DFT results

ordered W$_{0.25}$Mo$_{0.75}$C (Pmm2) was studied in MACE-MPA-0 (machine-learned potential), where its mean atomic volume equals 10 Å³/atom.

Within DFT-PBEsol, BaAg$_{2}$Sb$_{4}$ (Fddd) is found to have a mean atomic volume of 29 Å³/atom.